## Ti3Be in Immm
DFT (PBE) results
average bond length from Ti to its 12 closest atoms: 2.836 Å

## rock-salt TaC in Fm-3m
TPSS results
near-Fermi-level density of states (DOS, window half-width ≈ 0.4 eV): 0.305 states/eV per atom

## C3 Ca2 Cd1 N6 in C2/m, #12
MACE-MPA-0 (machine-learned potential) results
VRH shear modulus G: 23.31 GPa
Young's modulus E in the Hill approximation: 63.40 GPa
highest phonon frequency at q = 0 for the cell used in the calculation: 2055 cm-1
energy relative to the composition-weighted average of CaCN₂ and CdCN₂ in their R3̄m forms: -3.826 meV atom⁻¹
ν_VRH: 0.360
longitudinal wave speed cL in a polycrystal: 5.987 km/s

## titanium orthosilicate in P2₁, #4, (001) surface plane, film 4.8 angstroms in thickness
DFT (PBEsol) results
ionization energy: 6.3 eV

## Ga2 S1 Se1 in P3m1, #156, freestanding sheet, 2 ML
DFT (LDA) results
remark: doubtful
ionization energy: 6.2 eV

## C1 Ge3 Si3 Sn1 in Cm, #8, (010) surface plane, film 5.7 angstroms in thickness
DFT (PBEsol) results
remark: doubtful: it includes the strain energy of another functional's geometry
surface energy σ: 0.9 J m⁻²

## Cd1 Hg1 Te3 Zn1 in Imm2, #44, (010) surface plane, film 4.5 angstroms in thickness
HSE06@PBE results
calculated band gap Eg: 2.3 eV

## CdGeBr6, sheet
DFT (PBE) results
conduction band minimum below the vacuum level: 5.3 eV

## Br2 Nb1 S1 Se1 in C2/m, #12, freestanding sheet, 1L
PBE+D3(BJ) results
conduction band minimum below the vacuum level: 4.4 eV

## Cd1 Hg1 S2 in R3m, #160, (112̄0) surface plane, film 8.4 angstroms in thickness
GLLB-SC results
calculated lowest direct band-gap energy E_dir: 2.184 eV

## Ge2 Si1 in I4̄m2, #119, (100) surface plane, H-capped slab of thickness 4.0 Å
DFT (PBE) results
calculated band gap Eg: 2.0 eV

## Hf3ZrSe8 in C2/m, sheet, 2 layers
r²SCAN+D3(BJ) results
ionization energy: 5.9 eV

## wurtzite AlP in P63mc, (11-20) surface, 9.7 Å film
DFT (PBEsol) results
ionization energy: 5.8 eV

## Cs2IBr in I4/mmm, neutral I-on-Br antisite, under -0.8% of biaxial strain in the (001) plane, 32-atom cell, from the pure elements
DFT (LDA) results
remark: doubtful: it includes the strain energy of another functional's geometry
formation energy E_f: 0.3 eV

## Al1 As2 Ga1 in Pmn2₁, #31, Sn-on-Ga substitution, 1 of 8 replaced
DFT (PBEsol) results
remark: doubtful: it includes the strain energy of another functional's geometry
ΔE_sub: 1.4 eV

## Ir1 O4 W1 in P2₁/c, #14, (001) surface plane, film 10.4 angstroms in thickness
DFT (PBEsol) results
remark: doubtful: it includes the strain energy of another functional's geometry
surface energy σ: 1.1 J m⁻²

## Fe3 Ni2 Pt1 in Cmmm, #65, (100) surface plane, film 3.7 angstroms in thickness
DFT (PBE) results
work function Φ: 4.7 eV

## Mn1 Ni1 in R3̄m, #166, (101̄0) surface plane, film 6.3 angstroms in thickness
DFT (PBEsol) results
remark: doubtful
work function Φ: 4.8 eV

## stage-1 LiC₆, neutral O in an interstitial position, Li-rich case, periodic cell with 42 atoms
DFT (PBEsol) results
formation energy E_f: -0.4 eV

## C54 TiGe2 in Fddd, (100) surface, 6.3 Å film
PW91 results
near-Fermi-level density of states (DOS, window half-width ≈ 0.2 eV): 0.909 states/eV per atom

## molybdenum diphosphide in C2/m, #12, (100) surface plane, film 11.1 angstroms in thickness
DFT (PBE) results
work function Φ: 4.6 eV

## hafnium zirconate in P2₁/m, #11, (010) surface plane, film 3.6 angstroms in thickness
DFT (LDA) results
ionization energy: 6.6 eV

## scandium trialuminide in P4/mmm, #123, Ge-on-Al substitution (site 1 of 2), doped with 4.17% germanium and biaxially strained by -1.5% in the (001) plane
DFT (PBE) results
lattice parameter a: 4.044 Å
c-axis lattice parameter: 4.145 Å
average bond length at the dopant site (12 nearest neighbors): 2.892 Å
relative variation of the volume per atom: 0.315 %

## Cd1 O6 Sr5 in Pmmm, #47
HSE06@PBE results
calculated largest eigenvalue gap in the neighborhood of the Fermi level: 3.570 eV
calculated occupied-unoccupied gap: 3.570 eV

## Hf1 N8 Si5 in Pm, #6, Bi-on-Si substitution (site 5 of 5), 1 of 15 replaced
DFT (r2SCAN) results
remark: doubtful: it includes the strain energy of another functional's geometry
ΔE_sub: 7.7 eV

## SnGe7Si2 in Cm
DFT (r2SCAN) results
near-Fermi-level density of states (DOS, window half-width ≈ 0.4 eV): 0.034 states/eV per atom

## Ta2N in P-31m, (10-10) surface, 13.7 Å film
DFT (PBEsol) results
mean NN distance: 2.106 Å
geometric slab thickness excluding atomic radii: 12.14 Å
minimum atomic pair distance r_min: 1.997 Å

## Ba1 Ir1 O4 Sr1 in I4mm, #107
MACE-MPA-0 (machine-learned potential) results
volume per atom: 15 Å3/atom

## nickel hexathiohypodiphosphate, freestanding sheet
DFT (PBE) results
remark: not the ground state
ionization energy: 5.3 eV

## P2 S6 Zr1 in P4₂/m, #84
HSE06@PBE results
calculated band gap Eg: 2.7 eV

## Al2 Ga3 N6 Sc1 in P31m, #157, (101̄0) surface plane, film 9.7 angstroms in thickness
DFT (PBE) results
remark: doubtful: it includes the strain energy of another functional's geometry
surface energy σ: 2.0 J m⁻²

## Cd1 H2 in Fm3̄m, #225
PET-OMat-S (machine-learned potential) results
volume per atom: 11 Å3/atom